At the r2SCAN level, an O atom (bonded to 3 In and 1 Zn; 2.37 Å from the defect) at interstitial H (charge -1; as H on metal; nearest metals Zn at 1.7 Å, In at 2.2 Å, In at 2.2 Å, Ga at 2.9 Å and In at 3.3 Å) in amorphous InGaZnO4 of low density (4.75 g/cm³) (remark: such values missed their lab check; a learned potential made the glass; usually not the lowest form at this charge; includes a lasting rearrangement of the glass; the sign means little, as η is near 1) shows a ¹⁷O quadrupole coupling constant (C_Q) of -2.28 MHz and a quadrupole asymmetry parameter η of 0.91.